Simulation summary

RuNiAl2 (P4/mmm), -1.5% (001) biaxial strain; DFT (PBE); DOS within ~0.2 eV of EF: 0.354 states/eV per atom; average vF: 5.320 10⁵ m/s; E(ε) − E(0): 5.816 meV per atom; average in-plane stress (tensile positive): -4.970 GPa